We ran rev-vdW-DF2 on the bond scission of adsorbed CH2CCHC that gives CHCCHC* and H* on ruthenium (10-11) and found that its carbon-hydrogen distance in the activated complex (bond being broken) is 1.54 Å, its magnitude of the imaginary frequency at the transition state in the rigid-slab approximation is 811 1/cm, its net Bader charge of the adsorbate at the transition state is -1.04 e and its ZPE(TS) − ZPE(reactant state) is -0.15 eV.